compound, case, method, result
diamond (carbon), "oxygen on a lattice site neighboring tin on a lattice site (O(C)–Sn(C)), charge +1, spin 1/2, about Cs symmetry, nucleus: C with 4 C at 1.51 to 1.56 Å, 1.51 Å from the atom with the most spin", hybrid DFT (HSE06), ¹³C isotropic hyperfine parameter a_iso -19.9 MHz; anisotropic ¹³C HFC A_aniso (A∥ = A_iso + 2A_aniso) -0.73 MHz; spin density integrated over the atom's Voronoi cell -0.009 electrons; s-projected spin magnetization within the atom's PAW sphere -0.003 electrons; N_p↑ − N_p↓ in the atom's PAW sphere -0.015 electrons
zinc blende silicon carbide, "silicon-site cobalt (Co(Si)), 3C polytype, charge -2, spin 3/2, about Td symmetry, nucleus: C with 3 Si at 1.82 Å and 1 Co at 2.02 Å, 2.02 Å from the atom with the most spin, mean of 4 alike", hybrid DFT (HSE06), ¹³C isotropic hyperfine parameter a_iso -1.52 MHz; anisotropic ¹³C HFC A_aniso (A∥ = A_iso + 2A_aniso) 1.92 MHz; spin density integrated over the atom's Voronoi cell 0.050 electrons; N_p↑ − N_p↓ in the atom's PAW sphere 0.014 electrons